formula & symmetry & theory & remark & result \\
\hline
Z-phase CrTaN & P4/nmm & HSE & - & elastic constant C33 556.4 GPa; elastic constant C44 157.2 GPa; Poisson's ratio (Hill average) 0.238; longitudinal speed of sound in a polycrystal 6.998 km/s; transverse speed of sound in a polycrystal 4.101 km/s; elastic Debye temperature 610.8 K \\
hexagonal RhSrAs & P6_3/mmc & GGA-PBEsol & - & elastic constant C33 88.39 GPa; elastic constant C44 28.53 GPa; Drude plasma energy (mean over directions) 4.907 eV; Drude plasma energy (in the basal plane) 5.856 eV; Drude plasma energy (along c) 1.910 eV; resistivity times mean free path, ρλ (mean over directions) 11.18 10⁻¹⁶ Ω m² \\
rhombohedral Ge7S5SeTe & R3m & GGA-PBEsol & - & elastic constant C33 56.84 GPa; elastic constant C44 43.64 GPa; Poisson's ratio (Hill average) 0.229; longitudinal speed of sound in a polycrystal 4.341 km/s; transverse speed of sound in a polycrystal 2.575 km/s; elastic Debye temperature 309.6 K \\
trigonal Mo2HfC3 & P-3m1 & GGA-PBEsol & - & elastic constant C33 479.2 GPa; elastic constant C44 164.5 GPa; Drude plasma energy (mean over directions) 4.873 eV; Drude plasma energy (in the basal plane) 5.082 eV; Drude plasma energy (along c) 4.424 eV; resistivity times mean free path, ρλ (mean over directions) 9.421 10⁻¹⁶ Ω m² \\
tetragonal ordered In0.4Ga0.4Al0.2As & I-4m2 & GGA-PBEsol & - & elastic constant C33 94.89 GPa; elastic constant C44 43.95 GPa; Poisson's ratio (Hill average) 0.271; Vickers hardness (empirical estimate) 5.182 GPa; longitudinal speed of sound in a polycrystal 4.603 km/s; transverse speed of sound in a polycrystal 2.578 km/s \\
trigonal Zn2Rh3Sb & P-3m1 & HSE & - & elastic constant C33 306.9 GPa; elastic constant C44 59.83 GPa; Poisson's ratio (Hill average) 0.335; longitudinal speed of sound in a polycrystal 5.144 km/s; transverse speed of sound in a polycrystal 2.565 km/s; elastic Debye temperature 351.8 K \\
tetragonal Ga2ZnRh3 & P4/mmm & HSE & - & elastic constant C33 316.1 GPa; elastic constant C44 102.4 GPa; Poisson's ratio (Hill average) 0.295; longitudinal speed of sound in a polycrystal 5.613 km/s; transverse speed of sound in a polycrystal 3.026 km/s; elastic Debye temperature 423.4 K \\
rhombohedral VNa3S3Se & R3m & GGA-PBEsol & - & elastic constant C33 10.55 GPa; elastic constant C44 6.49 GPa; Poisson's ratio (Hill average) 0.330; longitudinal speed of sound in a polycrystal 3.016 km/s; transverse speed of sound in a polycrystal 1.520 km/s; elastic Debye temperature 148.3 K \\
KBeP & P-6m2 & GGA-PBEsol & - & elastic constant C33 80.53 GPa; elastic constant C44 21.40 GPa; Poisson's ratio (Hill average) 0.200; longitudinal speed of sound in a polycrystal 6.702 km/s; transverse speed of sound in a polycrystal 4.104 km/s; elastic Debye temperature 495.0 K \\
trigonal MoTiSSe3 & P3m1 & LDA & - & elastic constant C33 51.66 GPa; elastic constant C44 9.70 GPa; Poisson's ratio (Hill average) 0.282 \\
tetragonal GaTi2Hf & P4/mmm & GGA-PBEsol & - & elastic constant C33 175.5 GPa; elastic constant C44 81.00 GPa; Drude plasma energy (mean over directions) 3.622 eV; Drude plasma energy (in the basal plane) 3.550 eV; Drude plasma energy (along c) 3.762 eV; resistivity times mean free path, ρλ (mean over directions) 12.37 10⁻¹⁶ Ω m² \\
rhombohedral Pt3IrCa2 & R-3m & GGA-PBEsol & - & elastic constant C33 292.9 GPa; elastic constant C44 72.10 GPa; Poisson's ratio (Hill average) 0.292; longitudinal speed of sound in a polycrystal 4.493 km/s; transverse speed of sound in a polycrystal 2.435 km/s; elastic Debye temperature 308.4 K \\
TiWC2 & R3m & GGA-PBEsol & - & elastic constant C33 698.9 GPa; elastic constant C44 234.5 GPa; Poisson's ratio (Hill average) 0.213; longitudinal speed of sound in a polycrystal 7.819 km/s; transverse speed of sound in a polycrystal 4.719 km/s; elastic Debye temperature 718.0 K \\
tetragonal ordered Ti0.8Zr0.2 & I4/m & HSE & - & elastic constant C33 151.1 GPa; elastic constant C44 78.38 GPa; Poisson's ratio (Hill average) 0.299; longitudinal speed of sound in a polycrystal 5.913 km/s; transverse speed of sound in a polycrystal 3.168 km/s; elastic Debye temperature 398.6 K \\
NiCo2Ga3 & P4/mmm & r²SCAN & - & elastic constant C33 210.0 GPa; elastic constant C44 114.3 GPa; Poisson's ratio (Hill average) 0.334; longitudinal speed of sound in a polycrystal 5.605 km/s; transverse speed of sound in a polycrystal 2.798 km/s; elastic Debye temperature 412.1 K \\
trigonal PtNbS2Se2 & P-3m1 & BEEF-vdW & doubtful: it relaxed to a cell whose proportions differ from the given one's by over 8% & elastic constant C33 12.69 GPa; elastic constant C44 2.95 GPa; Poisson's ratio (Hill average) 0.255 \\
trigonal AuSbAs & P3m1 & rev-vdW-DF2 & - & elastic constant C33 106.6 GPa; elastic constant C44 58.56 GPa; Poisson's ratio (Hill average) 0.333; longitudinal speed of sound in a polycrystal 3.587 km/s; transverse speed of sound in a polycrystal 1.794 km/s; elastic Debye temperature 211.1 K \\
LiSrAs & P4/nmm & GAM & - & elastic constant C33 46.44 GPa; elastic constant C44 27.45 GPa; Poisson's ratio (Hill average) 0.198; longitudinal speed of sound in a polycrystal 4.204 km/s; transverse speed of sound in a polycrystal 2.580 km/s; elastic Debye temperature 290.4 K \\
rhombohedral Ba2AsI & R-3m & GGA-PBEsol & - & elastic constant C33 37.39 GPa; elastic constant C44 17.41 GPa; Poisson's ratio (Hill average) 0.270; longitudinal speed of sound in a polycrystal 3.064 km/s; transverse speed of sound in a polycrystal 1.721 km/s; elastic Debye temperature 166.6 K \\
ZrCu4ZnAl2 & P4/mmm & GGA-PBEsol & - & elastic constant C33 178.0 GPa; elastic constant C44 77.79 GPa; Poisson's ratio (Hill average) 0.302; longitudinal speed of sound in a polycrystal 5.537 km/s; transverse speed of sound in a polycrystal 2.947 km/s; elastic Debye temperature 408.3 K \\
trigonal ordered TiTa0.5Nb1.5 & P3m1 & GGA-PBEsol & - & elastic constant C33 246.9 GPa; elastic constant C44 44.81 GPa; Drude plasma energy (mean over directions) 4.951 eV; Drude plasma energy (in the basal plane) 4.434 eV; Drude plasma energy (along c) 5.848 eV; resistivity times mean free path, ρλ (mean over directions) 7.262 10⁻¹⁶ Ω m² \\
trigonal ordered CuIn0.75Ga0.25O2 & P-3m1 & GGA-PBEsol & - & elastic constant C33 372.7 GPa; elastic constant C44 20.27 GPa; Poisson's ratio (Hill average) 0.372; longitudinal speed of sound in a polycrystal 5.474 km/s; transverse speed of sound in a polycrystal 2.473 km/s; elastic Debye temperature 353.4 K \\
rhombohedral Co3CrTa2 & R-3m & r²SCAN & - & elastic constant C33 490.6 GPa; elastic constant C44 115.3 GPa; Poisson's ratio (Hill average) 0.281; longitudinal speed of sound in a polycrystal 5.919 km/s; transverse speed of sound in a polycrystal 3.264 km/s; elastic Debye temperature 465.0 K \\
tetragonal CrTi4 & I4/m & GGA-PBEsol & - & elastic constant C33 237.1 GPa; elastic constant C44 34.48 GPa; Poisson's ratio (Hill average) 0.356; longitudinal speed of sound in a polycrystal 5.841 km/s; transverse speed of sound in a polycrystal 2.760 km/s; elastic Debye temperature 371.6 K \\